Calculated properties

Compound & Space group & Case & Theory & Remark & Result \\
\hline
Ge(110):H (1 H per top Ge) & - & etch step (*Ge)(*GeH)2GeBr + H2O(g) → (*Ge)(*GeH)GeBr(OH) + *GeH2 (H2O breaking the Ge-Ge chain bond), simulation cell of 1.36 nm² & HSE06-D3(BJ)//r2SCAN+rVV10 & its k-points omit Γ, so the gap may be too wide & calculated pre-reaction bandgap of the thin slab with surface states 2.46 eV; highest occupied level of the slab relative to the vacuum level before reaction -5.37 eV; energy of the lowest unoccupied state of the initial slab, referenced to vacuum -2.92 eV; calculated E$_{g}$ of the thin slab at the TS, surface states included 1.92 eV; calculated post-reaction thin-slab bandgap (products adsorbed, surface states included) 2.25 eV \\
(111) face of bare silver & - & ordered monolayer of the amine C4H11N (R-NH2 → RNH2*, R = butyl) & BEEF-vdW on rev-vdW-DF2 geometries & not checked against measurements; a small difference, which magnifies errors; at one density or more, not every molecule is bonded to the surface & incremental reaction energy per added molecule (3.97 → 4.63 nm⁻², negative if exothermic) 0.1 eV; incremental reaction energy per added molecule (4.63 → 5.56 nm⁻², negative if exothermic) -1.1 eV \\
amorphous In-Ga oxide (In:Ga = 1:2) & - & H atom (of a hydroxyl; nearest O at 0.974 and 1.96 Å; its O has Ga at 1.83 Å (which has 4 O), In at 2.19 Å (6 O)) at interstitial H (charge -1; as a hydroxyl; nearest metals Ga at 2.5 Å, In at 2.7 Å, Ga at 2.8 Å, Ga at 3.0 Å and In at 3.1 Å) & HSE06 on r2SCAN geometries & such values missed their lab check, which had only other elements; a learned potential made the glass; metals trap two of the electrons, and in HSE06 such forms are almost never as stable as charge +1 & ²H quadrupole coupling C_Q (eQV_zz/h) 0.263 MHz; asymmetry parameter of the nuclear quadrupole interaction 0.09 \\
otherwise H-terminated Si(001)-(2×1) with rebonded SB steps & - & reaction Si2Cl6(g) → SiCl3* + SiCl3* (dissociative adsorption) at two neighbouring rebonded atoms at a step's foot (bare Si and bare Si), A = 4.73 nm² per surface cell & r2SCAN+rVV10 & - & bond length r(Si–Si) in the reaction product (shorter of two bonds created) 2.33 Å; d_Si–Si in the final state (FS), longer of two bonds formed 2.35 Å \\
bare, unpassivated (001) surface of the monoclinic polymorph of HfO$_{2}$ & - & surface Hf atom (bonded to 6 O; 0.8 Å below the adsorbate-free surface's top heavy atom) beside intact adsorbed SiMe3Cl, surface concentration Γ = 0.95 nm⁻² & PBEsol ΔSCF on r2SCAN+rVV10 geometries & its lab check passed, but had no case like this; the surface is metastable, as it has a lower form; its calibration, in a metal, may not carry over; at best metastable, as a reacted form is lower; a bond of the surface opens; less sure for a transition metal in a compound & Hf 4f7/2 core-level binding energy (CLBE, from the surface's pre-adsorption vacuum level, aligned to one measured peak) 21.57 eV \\
RuCl4(ads) → RuCl3(ads) + Cl(ads) on Ru(0001) at an O precoverage of 9.8 nm⁻² & - & A = 1.02 nm² & rev-vdW-DF2 & - & Ru-Cl separation at the saddle point for the dissociating bond 3.31 Å; magnitude of the imaginary vibrational wavenumber at the saddle point, slab kept rigid 25 cm^-1; transition-state net Bader charge of the adsorbate -0.44 e; ΔZPE‡ (forward) -0.02 eV \\
non-crystalline Ga-Zn oxide of metal composition Ga:Zn = 2:1 & - & O atom (bonded to 2 Ga and 2 Zn; 2.87 Å from the defect) at an O vacancy (charge +2; the missing O was bonded to 3 Ga; nearest metals Ga at 2.3 Å, Ga at 2.4 Å, Ga at 2.7 Å, Zn at 2.9 Å and Ga at 3.1 Å) & r²SCAN & such values missed their lab check; a learned potential made the glass; includes a lasting rearrangement of the glass & ¹⁷O quadrupole coupling constant (C_Q) 2.74 MHz; asymmetry parameter of the nuclear quadrupole interaction 0.05 \\
amorphous In-Ga-Zn oxide (In:Ga:Zn = 1:2:1) & - & H atom (of a hydroxyl; nearest O at 0.994 and 1.67 Å; its O has In at 2.20 Å (which has 5 O), In at 2.20 Å (6 O), Ga at 2.29 Å (5 O)) at interstitial H (charge -1; as a hydroxyl; nearest metals In at 2.6 Å, In at 2.6 Å, Ga at 2.7 Å, Ga at 2.8 Å and Ga at 3.0 Å) & LAK on r2SCAN geometries & such values missed their lab check, which had only other elements; a learned potential made the glass; metals trap two of the electrons, and in HSE06 such forms are almost never as stable as charge +1; includes a lasting rearrangement of the glass & ²H quadrupole coupling C_Q (eQV_zz/h) 0.203 MHz; asymmetry parameter of the nuclear quadrupole interaction 0.09 \\
third transition state in the aqueous oxidation of the Si-H bond of SiH(SiH3)(OH)-H (a cluster model of silicon) by peracetic acid & - & 3 further explicit waters, etchant at 1 mol/L, multistep oxidation; at this point: H-O forms, Si-H breaks, O-O breaks and 3 H transfers & B3LYP-D4/C-PCM & - & Si–H distance to the leaving group 1.590 Å; magnitude of the imaginary frequency ν‡ 590 cm^-1 \\
AlAs (F-43m) with S on 3.12% of the As sites (6.8×10²⁰ cm⁻³) & - & periodic array of neutral dopants, at the undoped r2SCAN lattice, no spin-orbit coupling & r²SCAN & the same calculation in HSE06 missed its lab check & electron optical mass (pristine host, rigid-band model, same carrier concentration) 0.409 m0; unscreened plasma energy of the undoped host in the rigid-band approximation at the same electron concentration 1.52 eV \\
O vacancy plus F close to the interface between Al$_{2}$O$_{3}$ and the (0001) face of GaN & - & Al$_{2}$O$_{3}$/GaN interface #1 (Ga-polar, (0001)), 2.7 Å on the amorphous Al$_{2}$O$_{3}$ side & HISS & one site in one model; shallow levels aren't counted & equilibrium defect charge state across the full band gap of GaN 1 e \\
clean (110) surface of molybdenum & - & Cl atom (bonded to 3 Mo of the surface; one of 4 alike) of reacted WCl6 (split into Cl2W (on Mo) and 4 × Cl (on Mo)), surface concentration Γ = 0.89 nm⁻² & PBEsol ΔSCF on r2SCAN+rVV10 geometries & its lab check passed, but had no case like this; other products may be lower & Cl 2p3/2 binding energy (referenced to the Fermi level, calibrated to one measured line) 199.43 eV \\
baddeleyite (ZrO$_{2}$) & - & Y$_{\mathrm{Zr}}$–Cl$_{\mathrm{O}}$ center, charge -1, spin 1/2, on the O site with 3 Zr at a mean 2.09 Å, about C1 symmetry, nucleus: Zr with 7 O at 2.00 to 2.34 Å, 3.29 Å from the atom with the most spin & PBEsol on HSE06 geometries & not checked against measurements & ⁹¹Zr nuclear quadrupole coupling constant (NQCC) 24.0 MHz \\
Ni(PF3)4 adsorbed on Al-terminated NiAl(100) & - & - & rev-vdW-DF2 & this method missed its lab check; some starts fell apart, so it may be short-lived & adsorbate binding energy (negative = attractive) -0.43 eV; formation energy w.r.t. Ni(s) + HF(g) + PH$_{3}$(g) + H$_{2}$(g) -7.95 eV \\
(Ga, Gd)-codoped AlN in the rocksalt structure (12.5% and 12.5% of cation sites, respectively) & - & zero stress, one Al$_{36}$Ga$_{6}$Gd$_{6}$N$_{48}$ special quasirandom structure (SQS) & PBEsol & not checked against measurements & a-axis lattice constant 4.228 Å \\
elementary step *CH$_{3}$CH$_{2}$OH → *CH$_{2}$CH$_{2}$OH + *H on Ir(111) in the presence of 1.9 adsorbed MeCp per nm² & - & in-plane cell area 1.61 nm² & harmonic transition-state theory on RPBE//rev-vdW-DF2 & any barrier to entering the layer is left out & base-10 logarithm of the reaction probability per incident gas molecule at 300 °C, if not blocked by the layer -17.5 \\
solid Mo(hfa)3 & - & molecular solid, space group: P$\bar{3}$, formula units per primitive cell: 6 & PBE0-D4//rev-vdW-DF2 & the same calculation in rev-vdW-DF2 missed its lab check on differences between like compounds & magnitude of the static lattice energy (vibrations neglected) 110.7 kJ mol⁻¹; sublimation enthalpy at 298 K from the static energy with a −2RT correction 105.8 kJ mol⁻¹; D4 vdW part of the vibrationless sublimation energy 131.9 kJ mol⁻¹ \\
surface step Co(CH$_{2}$CHCH$_{2}$)* + H* → Co* + CH$_{3}$CHCH$_{2}$* on a CoSi$_{2}$(110) surface terminated by both Co and Si & - & - & harmonic transition-state theory on RPBE//rev-vdW-DF2 & the saddle is only one stage's, and another may be higher; DFT didn't follow the whole path & log10 k$_{fwd}$ (s⁻¹ per site, unit coverages) at 200 °C 7.5; log10 k$_{fwd}$ (s⁻¹ per site, unit coverages) at 300 °C 8.5; log10 k$_{fwd}$ (s⁻¹ per site, unit coverages) at 400 °C 9.2; log10(k$_{rev}$/s⁻¹) at 300 °C, per site at unit coverages -0.2 \\
Ru2Al3 & I4/mmm & Na migration by the vacancy mechanism, on Al's site, paired with a vacancy of Al & RPBE on r2SCAN geometries & not checked against measurements; an upper bound; activation energies built on it missed their lab check & migration barrier within the (001) plane 1.22 eV; upper bound on the barrier to 3D long-range migration, E$_{m}$ 3.34 eV; energy of the highest solute–vacancy exchange transition state above the lowest-energy solute–vacancy pair 0.22 eV \\
HfZrO$_{4}$ & Pc, No. 7 & V$_{\mathrm{O}}$–Sc$_{\mathrm{Hf}}$ center, atomically ordered alloy, global-minimum geometry for each charge state q & HSE06 & not checked against measurements & defect relaxation volume in charge state -1 at E$_{F}$ = E$_{VBM}$ -1.4 Å3; relaxation volume in charge state -1 with the Fermi level at the conduction band minimum -3.2 Å3; change in formation energy per unit tensile biaxial strain in the (001) plane for charge state -1 with the Fermi level at the valence band maximum 9 meV/%; strain coefficient of the formation energy for uniaxial stress along [100], tension positive, charge state q = -1, E$_{F}$ = VBM 30 meV/% \\
Si migration toward the surface in the Al-terminated γ-TiAl(110) slab & - & indices of the four-atom cell, 1.5 Si atoms/nm², from its most stable site up to 2.15 Å deep to that on the surface & r2SCAN+rVV10 on rescaled rev-vdW-DF2 geometries & not checked against measurements; the slab may have a lower magnetic state; a whole plane shifted sideways, so it may depend on the slab's size; metastable, as a structure with a displaced host atom lies over 1 eV lower; a lower route may have been missed; the saddle leads to a state with a displaced host atom; not the effective barrier, as the route passes a lower minimum that would trap the atom & energy of the saddle point relative to the starting site, without zero-point energy 0.01 eV \\
non-crystalline In-Zn oxide of metal composition In:Zn = 1:2 & - & Zn atom (neighbours O at 1.95, 1.97 and 2.04 Å; H at 1.71 Å; nearest metal Zn at 2.89 Å; 1.71 Å from the defect) at an O vacancy holding one H (charge -1; as H on metal; the missing O was bonded to 2 In and 2 Zn; nearest metals Zn at 1.9 Å, In at 2.1 Å, In at 2.3 Å, Zn at 2.7 Å and Zn at 3.2 Å) & HSE06 ΔSCF on r2SCAN geometries & not checked against measurements; a learned potential made the glass; it may ionize in a larger cell; metals trap two of the electrons, and in HSE06 such forms are almost never as stable as charge +1; without the cell's charged background, about 0.2 eV higher per unit of positive charge & Zn 2p XPS binding energy shift vs. the mean over Zn atoms in the defect-free film 0.48 eV \\
P-4m2 phase of GaAlAs$_{2}$ with zinc substituted for 3.12% of its aluminum atoms (3.4×10²⁰ dopants per cm³) & - & periodically doped ordered alloy, neutral impurities, r2SCAN cell parameters from before doping, excluding SOC & LAK on r2SCAN geometries & not checked against measurements & number of free holes per dopant atom 1 \\
amorphous In-Zn oxide (In:Zn = 2:1) & - & O atom (bonded to 2 In and 2 Zn; to 2 In and 1 Zn without the defect; 3.12 Å from the defect) at interstitial H (charge -1; as H on metal; nearest metals Zn at 1.6 Å, Zn at 2.2 Å, Zn at 2.7 Å, In at 2.8 Å and Zn at 3.0 Å) & LAK on r2SCAN geometries & such values missed their lab check; a learned potential made the glass; usually not the lowest form at this charge; includes a lasting rearrangement of the glass & ¹⁷O quadrupole coupling constant (C_Q) 3.57 MHz \\